| compound | case | theory | remark | result |
|---|---|---|---|---|
| diamond cubic Si | Te-vacancy complex (V$_{\mathrm{Si}}$–Te$_{\mathrm{Si}}$), charge +1, spin 1/2, about Cs symmetry, nucleus: Si with 3 Si at 2.35 to 2.48 Å, 3.7 Å from the atom with the most spin, mean of 2 alike | HSE06 hybrid DFT | - | N↑ − N↓ in the atom's Voronoi cell 0.027 electrons; PAW-sphere s spin population of the atom 0.003 electrons; site-projected net spin of p character (PAW sphere) 0.004 electrons; atomic d spin population ρ$_d$ (PAW sphere) 0.002 electrons |
| monoclinic Ga$_2$O$_3$ | substitutional Hg impurity at the Ga site, on the Ga site with 6 O neighbours at a mean 2.00 Å, net spin 1 μB at charge 0 and 0 μB at charge -1 | r2SCAN meta-GGA | the host also self-traps holes; such energies were too low in their lab check | classical (Franck-Condon) emission energy for radiative hole capture at charge -1 0.27 eV; vertical photoionisation energy for hole release from charge state 0 1.91 eV |